formula  space group  system  method  result
Ga₅P₄Sb  I4̄m2, No. 119  cell parameters taken from In₅P₄Sb  PET-OMAD-S (machine-learned potential)  wavenumber of the lowest-lying optical phonon at the Brillouin zone centre (negative if imaginary) 55.56 cm^-1
Nb2Pt  I4/mcm  -  HSE12  bulk modulus B 238 GPa